Computed values

pristine GaN(10-10), surface N atom (bonded to 3 Ga, and to Si of the adsorbate; 0.2 Å above the adsorbate-free surface's top heavy atom) beside reacted SiCl4 (split into Cl3Si (on Ga and N) and Cl (on Ga)), coverage = 1.01/nm2
functional: r2SCAN+rVV10
remark: other products may be lower
minimum N–Ga bond length: 2.03 Å
largest bonded N–Ga distance: 2.04 Å
N–Si bond length to the adsorbate: 1.72 Å